Calculated properties

compound	case	method	e²qQ/h of ²⁷Al [MHz]	net spin within the atom's Voronoi cell [electrons]
α-alumina	rhodium at an interstitial site (Rhᵢ), charge +1, spin 1, about S6 symmetry, nucleus: Al with 6 O at 1.85 to 1.97 Å, 6.61 Å from the atom with the most spin, mean of 6 alike	r2SCAN on HSE06 geometries	2.02	0.000
AlN (aluminum nitride)	molybdenum on the aluminum site (Mo_Al), charge +2, spin 1/2, about Cs symmetry, nucleus: Al with 4 N at 1.87 to 1.96 Å, 3.2 Å from the atom with the most spin, mean of 2 alike	DD-PBE0 on HSE06 geometries	7.00	0.008